Q: What does PBE+D3(BJ) give for LiAg2Al [Fm-3m]?
A: The average DOS within approximately ±0.2 eV of the Fermi level is 0.264 states/eV per atom and the ⟨v$_{F}$⟩ is 12.45 10⁵ m/s.